Calculated properties

vdW-DF gives Ti₄AgCu₃Al₄ [Amm2] a DOS near EF (about ±0.4 eV) of 0.791 states/eV per atom, a spin polarisation in the vicinity of the Fermi level of -6.34 % and a largest local magnetic moment (spin contribution) of 1.030 μ_B.